DFT results

We ran PBEsol on Rh3Fe5 (space group Im-3m, #229) and found that its density of states within about 0.4 eV of the Fermi energy is 0.847 states/eV per atom, its spin polarisation near the Fermi level is -48.14 %, its largest local magnetic moment (spin contribution) is 3.013 μ_B, its MCA energy (positive for easy-axis anisotropy) is 0.000 meV per atom, its uniaxial magnetocrystalline anisotropy constant Ku (positive for easy axis) is 0.000 MJ/m³ and its local orbital moment on the most magnetic species is 0.064 μ_B.
We ran HISS on Al4PdPt3Ca2 (space group P-4m2, #115) and found that its density of states within about 0.4 eV of the Fermi energy is 0.360 states/eV per atom.
When neutral antisite Ru on the Ni sublattice (12-fold site) in SnAl3Ni4RuLa6 (space group P-6m2, #187) (simulation box of 30 atoms) is calculated with rSCAN (remark: doubtful: the average over energy may be far from the value at the Fermi level itself, and can even change the other way), the density of states within about 0.4 eV of the Fermi energy is 0.847 states/eV per atom.
When Ca2Pt3CuAl4 (space group C222) is calculated with PBEsol, the density of states within about 0.4 eV of the Fermi energy is 0.505 states/eV per atom.